Q: What does B2GP-PLYP-D3(BJ)//ωB97X-D3(BJ) give for the gas-phase dissociative ionization e⁻ + AsH2(OiPr) → AsH(OiPr)⁺ + H + 2 e⁻ (remark: not checked against measurements)?
A: The thermochemical reaction threshold ΔE(0 K) is 10.46 eV.

Task: estimate the r²SCAN-D4//ωB97X-D3(BJ) result for the gas-phase ion-pair formation e⁻ + AlMe2(NEtMe) → AlMe2⁻ + NEtMe⁺ (rearranged) + e⁻ (remark: not checked against measurements).
Answer: thermochemical reaction threshold ΔE(0 K) 8.39 eV